Within HSE06, interstitial Cr in orthorhombic Sb2Se3 (space group Pnma) is found to have a r_min(Cr–Se), charge state q = +3 of 2.51 Å, a r_min(Cr–Se), charge state q = +2 of 2.51 Å, a r_min(Cr–Se), charge state q = 0 of 2.47 Å, a r_min(Cr–Se), charge state q = -1 of 2.42 Å, a r_min(Cr–Se), charge state q = -3 of 2.43 Å and a r_min(Cr–Se), charge state q = -4 of 2.47 Å.